- Fe5Sn (C2/m), (100) surface plane, 14.3 Å film: DFT (PBEsol) electron work function 4.17 eV
- monoclinic FeAsO4 (P2_1/c): r²SCAN+rVV10 (remark: not the ground state) computed widest band gap in the vicinity of the Fermi level 1.760 eV, computed energy of the lowest unoccupied state relative to the highest occupied state 1.760 eV
- TiGaAl (I41/amd), neutral Ti-on-Ga antisite, 24-atom cell: DFT (LDA) average DOS within approximately ±0.4 eV of the Fermi level 0.540 states/eV per atom
- Zn2SSe (Pm): DFT (PBEsol) computed widest band gap in the vicinity of the Fermi level 1.483 eV, computed energy of the lowest unoccupied state relative to the highest occupied state 1.483 eV